- Mg2CdHgSe4 in Pm, monoclinic: hybrid DFT (HSE06) (remark: without LO-TO splitting) highest phonon wavenumber at q = 0 (without LO–TO splitting) 296 cm⁻¹
- AgLi2LaP2 in P-3m1, trigonal: DFT-PBEsol (remark: without LO-TO splitting) highest phonon wavenumber at q = 0 (without LO–TO splitting) 429 cm⁻¹